Calculated properties

* NbVMo2 (Fm-3m): HSE06 formation energy from the elements -0.10 eV/atom
* HfTi2 (P6/mmm): LDA cell volume per atom 17.6 Å^3/atom